Computed values

orthorhombic Cu2 S4 Sn1 Zn1 [Pmn21], Cu 2p3/2 level by DFT-HSE06 → binding energy with respect to the top of the valence band 929.48 eV